Simulation summary

- amorphous hydrogenated silicon carbonitride (a-SiCN:H) containing 39 at.% hydrogen (Si36N22C28H54 model), reaction Si-N + NH3 → Si-NH2 + H-N of one molecule with one Si-N bond, at one 1.79 Å bond picked for a low product, with the attacked Si bonded to 4 N, and the leaving N to 3 Si at angles of 112° and 127° to the bond, at the transition state: r2SCAN+rVV10 (remark: the glass is a bond-switching model) Bader charge on the attacked Si atom 3.09 e, Bader charge on the leaving N atom -2.17 e, Bader effective charge of the N atom originating from the molecule -1.49 e, Bader charge on the transferred H atom 0.49 e
- porous methylated silica glass (SiCOH) containing two CH3 groups per three Si (modeled by Si27C18O45H54), reaction Si-CH3 + H2O → Si-OH + CH4 of one molecule with one Si-CH3 bond, at one 1.84 Å bond picked for a low product, with the attacked Si bonded to 3 O and 1 C, and the leaving C to 3 H and 1 Si at angles of 110°, 111° and 111° to the bond, with the molecule beside it, before it reacts: r2SCAN+rVV10 (remark: the glass is a bond-switching model) Bader charge on the attacked Si atom 3.15 e, Bader charge on the leaving C atom -0.78 e, Bader effective charge of the O atom originating from the molecule -1.24 e, Bader charge on the transferred H atom 0.60 e
- a-SiC:H with 42 at.% H (modeled as Si40C44H60), reaction Si-C + HF → Si-F + H-C of one molecule with one Si-C bond, at one 1.9 Å bond picked for a low transition state, with the attacked Si bonded to 4 C, and the leaving C to 4 Si at angles of 86°, 121° and 122° to the bond, in the product: r2SCAN+rVV10 (remark: the glass is a bond-switching model) Bader charge on the attacked Si atom 2.86 e, Bader charge on the leaving C atom -2.12 e, Bader effective charge of the F atom originating from the molecule -0.87 e, Bader charge on the transferred H atom 0.04 e